RbNa₂Au₃Bi₂ (R-3m), neutral point defect V(Na), supercell size: 32 atoms, reference: pure elements; PBEsol+D3 (remark: doubtful); defect formation energy 1.44 eV
Ba4BiTeO (Cmcm), neutral Ba vacancy (13-fold site), 28-atom cell, from the pure elements; SOGGA11 (remark: doubtful: it includes the strain energy of another functional's geometry); defect formation energy 0.35 eV
Sc₂IrInO₈ (Cmmm), neutral point defect In(Sc), supercell size: 24 atoms, reference: pure elements; MS-PBEl (remark: doubtful: it includes the strain energy of another functional's geometry); defect formation energy 5.37 eV
YRhPt (Imma), neutral point defect V(Rh), supercell size: 36 atoms, reference: pure elements; HSE06 (remark: doubtful: it includes the strain energy of another functional's geometry); defect formation energy 2.20 eV